Simulation summary

Compound & System & Method & Remark & Result \\
\hline
bare Mo(110) & reaction C4H10O3P* → C4H9* + HO3P* at a full inhibitor layer of butylphosphonic acid (bound by BuPO3H2 → PC4H10O3* + ½ H2; 5.9 per nm²), 1.54 nm² cell & transition-state theory on optB88-vdW//r²SCAN+rVV10 & r2SCAN+rVV10 missed its lab check on layers' densities and losses; a lower path may exist; a structure isn't fully relaxed; faster ways of decomposing weren't searched; other bonds change too; the product can fall back, so it assumes a further step that takes 1 s; the products may lie far above their lowest places; with estimated vibrations & log₁₀ of the net reaction rate per surface site (s⁻¹) at 150 °C, side reactions ignored -58.1; log₁₀ of the net reaction rate per surface site (s⁻¹) at 250 °C, side reactions ignored -47.0; log₁₀ of the net reaction rate per surface site (s⁻¹) at 350 °C, side reactions ignored -39.5; log₁₀ of the net reaction rate per surface site (s⁻¹) at 450 °C, side reactions ignored -34.0 \\
pristine TiN(100) & reaction Hacac → acac* + H* (by O-H scission, with the H going to the surface's N; Hacac = acetylacetone (enol)), 10 Pa gas pressure, 1.16 nm² cell & transition-state theory on r²SCAN+rVV10 & this method missed its lab check on sticking probabilities; a structure isn't fully relaxed; the product can fall back, so it assumes a further step that takes 1 s & log₁₀ of the net reaction rate per surface site (s⁻¹) at 150 °C, side reactions ignored -5.1; log₁₀ of the net reaction rate per surface site (s⁻¹) at 250 °C, side reactions ignored -3.9; log₁₀ of the net reaction rate per surface site (s⁻¹) at 350 °C, side reactions ignored -3.0; log₁₀ of the net reaction rate per surface site (s⁻¹) at 450 °C, side reactions ignored -3.2 \\
bare Ru(0001) surface & reaction Hf(NMe2)4 → C8H23HfN4* + H* (by C-H scission; Hf(NMe2)4 = tetrakis(dimethylamido)hafnium) at a full inhibitor layer of benzenethiol (bound by PhSH → C6H5* + S* + ½ H2; 1.9 per nm²), 10 Pa gas pressure, 1.57 nm² cell & transition-state theory on optB88-vdW//r²SCAN+rVV10 & not checked against measurements; assumes that the H is carried off; the inhibitors move aside, over an unknown barrier; with estimated vibrations & log₁₀ of the net reaction rate per surface site (s⁻¹) at 150 °C, side reactions ignored -4.8; log₁₀ of the net reaction rate per surface site (s⁻¹) at 250 °C, side reactions ignored -5.2; log₁₀ of the net reaction rate per surface site (s⁻¹) at 350 °C, side reactions ignored -5.4 \\
amorphous SiO2 with 4.1 OH per nm² & reaction O-H* + HfCp(NMe2)3 → O-Hf(C5H5)(NMe2)2* + HNMe2 (HfCp(NMe2)3 = (cyclopentadienyl)tris(dimethylamido)hafnium) at a full inhibitor layer of 1,2,4-triazole (bound by triazole + OH* → C2H2N3* + H2O; 3.4 per nm²), less one molecule per cell,, 1.45 nm² cell, gas at 10 Pa & transition-state theory on HSE06-D3(BJ)//r²SCAN+rVV10 & not checked against measurements; from a constrained structure, not a true saddle; one patch of a glass that a learned potential made; the slab has a lower form; with estimated vibrations & log₁₀ of the net reaction rate per surface site (s⁻¹) at 150 °C, side reactions ignored -1.9; log₁₀ of the net reaction rate per surface site (s⁻¹) at 250 °C, side reactions ignored -2.5; log₁₀ of the net reaction rate per surface site (s⁻¹) at 350 °C, side reactions ignored -2.9 \\
amorphous Si3N4 with surface densities of 4.3 NH2 and 4.3 NH per nm² & reaction N-H* + GeH4 → N-GeH3* + H2, 10 Pa gas pressure, 1.16 nm² cell & transition-state theory on ωB97M-V//r²SCAN+rVV10 & r2SCAN+rVV10 missed its lab check on sticking probabilities; its edge-sharing tetrahedra may be unusually reactive; one patch of a glass that a learned potential made; the slab has a lower form & log₁₀ of the net reaction rate per surface site (s⁻¹) at 150 °C, side reactions ignored -19.2; log₁₀ of the net reaction rate per surface site (s⁻¹) at 250 °C, side reactions ignored -15.4; log₁₀ of the net reaction rate per surface site (s⁻¹) at 350 °C, side reactions ignored -12.8; log₁₀ of the net reaction rate per surface site (s⁻¹) at 450 °C, side reactions ignored -10.9 \\
a-Si2N2O with NH2, OH and NH surface densities of 1.7, 3.4 and 3.4 nm⁻² & reaction PH3 → PH2* + H* (with the H going to the surface's N or O, opening one of the surface's Si-N bonds), 10 Pa gas pressure, 1.18 nm² cell & transition-state theory on ωB97M-V//r²SCAN+rVV10 & r2SCAN+rVV10 missed its lab check on sticking probabilities; its edge-sharing tetrahedra may be unusually reactive; one patch of a glass that a learned potential made; the product can fall back, so it assumes a further step that takes 1 s; the slab has a lower form & log₁₀ of the net reaction rate per surface site (s⁻¹) at 150 °C, side reactions ignored -19.9; log₁₀ of the net reaction rate per surface site (s⁻¹) at 250 °C, side reactions ignored -16.0; log₁₀ of the net reaction rate per surface site (s⁻¹) at 350 °C, side reactions ignored -14.7; log₁₀ of the net reaction rate per surface site (s⁻¹) at 450 °C, side reactions ignored -14.2 \\
bare W(110) surface & reaction triazole → C2H3N3* (with its ring open; triazole = 1,2,4-triazole), 10 Pa gas pressure, 1.13 nm² cell & transition-state theory on optB88-vdW//r²SCAN+rVV10 & r2SCAN+rVV10 missed its lab check on sticking probabilities; with estimated vibrations & log₁₀ of the net reaction rate per surface site (s⁻¹) at 150 °C, side reactions ignored 4.5; log₁₀ of the net reaction rate per surface site (s⁻¹) at 250 °C, side reactions ignored 4.4; log₁₀ of the net reaction rate per surface site (s⁻¹) at 350 °C, side reactions ignored 4.4; log₁₀ of the net reaction rate per surface site (s⁻¹) at 450 °C, side reactions ignored 4.4 \\
a-Al2O3 with an OH site density of 7.2 sites/nm² & reaction MoCl5 → MoCl4* + Cl* at a full inhibitor layer of butylsilane (bound by SiH3(nBu) + H* → SiC4H11* + H2; 2.7 per nm²), less one molecule per cell,, 10 Pa gas pressure, 1.11 nm² cell & transition-state theory on rev-vdW-DF2//r²SCAN+rVV10 & not checked against measurements; from a constrained structure, not a true saddle; in the adsorbed product the ligand only bridges to the surface; one patch of a glass that a learned potential made; the constraint may raise the top; the product can fall back, so it assumes a further step that takes 1 s; the slab has a lower form; with estimated vibrations & log₁₀ of the net reaction rate per surface site (s⁻¹) at 250 °C, side reactions ignored -5.8; log₁₀ of the net reaction rate per surface site (s⁻¹) at 400 °C, side reactions ignored -7.6; log₁₀ of the net reaction rate per surface site (s⁻¹) at 550 °C, side reactions ignored -8.7 \\
bare Cu(111) surface & reaction RuCp2 → C10H9Ru* + H* (by C-H scission; RuCp2 = bis(cyclopentadienyl)ruthenium) at a full inhibitor layer of pyridine (bound by pyridine → C5H4N* + ½ H2; 4.7 per nm²), less one molecule per cell,, 10 Pa gas pressure, 1.48 nm² cell & transition-state theory on r²SCAN+rVV10 & not checked against measurements; assumes that the H is carried off; with estimated vibrations & log₁₀ of the net reaction rate per surface site (s⁻¹) at 150 °C, side reactions ignored -12.6; log₁₀ of the net reaction rate per surface site (s⁻¹) at 250 °C, side reactions ignored -10.2; log₁₀ of the net reaction rate per surface site (s⁻¹) at 350 °C, side reactions ignored -8.5 \\
hydroxylated monoclinic ZrO2(-111), with 4.5 bridging OH per nm² & reaction O-H* + Ru(tmm)(CO)3 → O-Ru(CO)3(tmm·H)* (Ru(tmm)(CO)3 = tricarbonyl(trimethylenemethane)ruthenium) at a full inhibitor layer of acetic acid (bound by AcOH + OH* → C2H3O2* + H2O; 4.5 per nm²), less one molecule per cell,, 1.33 nm² cell, gas at 10 Pa & transition-state theory on ωB97M-V//r²SCAN+rVV10 & not checked against measurements; the product can fall back, so it assumes a further step that takes 1 s; with estimated vibrations & log₁₀ of the net reaction rate per surface site (s⁻¹) at 150 °C, side reactions ignored -14.1; log₁₀ of the net reaction rate per surface site (s⁻¹) at 250 °C, side reactions ignored -13.6; log₁₀ of the net reaction rate per surface site (s⁻¹) at 350 °C, side reactions ignored -13.6 \\
a-HfO2 with an OH site density of 6.7 sites/nm² & reaction Hf(NMe2)4 → HfC8H24N4(H)* (in which the surface's O-H bond parts, with what it took from the surface in brackets; Hf(NMe2)4 = tetrakis(dimethylamido)hafnium) at a full inhibitor layer of pyrrole (bound by pyrrole + OH* → C4H4N* + H2O; 3.3 per nm²), 10 Pa gas pressure, 1.19 nm² cell & transition-state theory on optB88-vdW//r²SCAN+rVV10 & not checked against measurements; from a constrained structure, not a true saddle; one patch of a glass that a learned potential made; the product can fall back, so it assumes a further step that takes 1 s; the top may be a constrained point on the way into the layer; with estimated vibrations & log₁₀ of the net reaction rate per surface site (s⁻¹) at 150 °C, side reactions ignored 0.2; log₁₀ of the net reaction rate per surface site (s⁻¹) at 250 °C, side reactions ignored -3.8; log₁₀ of the net reaction rate per surface site (s⁻¹) at 350 °C, side reactions ignored -6.5 \\
a-TiO2 with an OH site density of 4.1 sites/nm² & reaction BuSH → SBu* + H* (by S-H scission; BuSH = butanethiol), 10 Pa gas pressure, 1.46 nm² cell & transition-state theory on ωB97M-V//r²SCAN+rVV10 & r2SCAN+rVV10 missed its lab check on sticking probabilities; one patch of a glass that a learned potential made; the product can fall back, so it assumes a further step that takes 1 s; the product is barely a minimum; with estimated vibrations & log₁₀ of the net reaction rate per surface site (s⁻¹) at 150 °C, side reactions ignored -7.4; log₁₀ of the net reaction rate per surface site (s⁻¹) at 250 °C, side reactions ignored -8.8; log₁₀ of the net reaction rate per surface site (s⁻¹) at 350 °C, side reactions ignored -9.8; log₁₀ of the net reaction rate per surface site (s⁻¹) at 450 °C, side reactions ignored -10.5 \\
model native oxide of Cu: Cu2O(100), bridging OH coverage 5.6 per nm² & reaction MoCl5 → MoCl4* + Cl*, 10 Pa gas pressure, 1.43 nm² cell & transition-state theory on r²SCAN+rVV10 & this method missed its lab check on sticking probabilities; a lower path may exist; a spin crossing wasn't calculated; an electron probably moves on adsorption; includes a rearrangement of the surface; the product can fall back, so it assumes a further step that takes 1 s; the product is barely a minimum; with estimated vibrations & log₁₀ of the net reaction rate per surface site (s⁻¹) at 150 °C, side reactions ignored -7.0; log₁₀ of the net reaction rate per surface site (s⁻¹) at 250 °C, side reactions ignored -5.7; log₁₀ of the net reaction rate per surface site (s⁻¹) at 350 °C, side reactions ignored -4.7; log₁₀ of the net reaction rate per surface site (s⁻¹) at 450 °C, side reactions ignored -4.1 \\
amorphous MoO3 with 4.1 OH per nm² (a model of molybdenum's native oxide) & reaction O-H* + MoO2Cl2 → O-MoO2Cl* + HCl at a full inhibitor layer of butanethiol (bound by BuSH + OH* → C4H9S* + H2O; 4.1 per nm²), less one molecule per cell,, 1.46 nm² cell, gas at 10 Pa & transition-state theory on rev-vdW-DF2//r²SCAN+rVV10 & not checked against measurements; one patch of a glass that a learned potential made; with estimated vibrations & log₁₀ of the net reaction rate per surface site (s⁻¹) at 250 °C, side reactions ignored -0.6; log₁₀ of the net reaction rate per surface site (s⁻¹) at 400 °C, side reactions ignored -0.5; log₁₀ of the net reaction rate per surface site (s⁻¹) at 550 °C, side reactions ignored -0.4 \\